Crystal & Space group & Theory & Isotropic shear modulus μ (Hill approximation) [GPa] & Hill-averaged Young's modulus [GPa] & ν$_H$ & Longitudinal wave velocity of the polycrystalline aggregate [km/s] & Polycrystalline shear wave velocity [km/s] & Elastic-constant Debye temperature T$_D$ [K] \\
\hline
Cs$_4$H$_3$Br & Pmmm & DFT (PBEsol) & 6.44 & 16.11 & 0.250 & 2.345 & 1.354 & 135.2 \\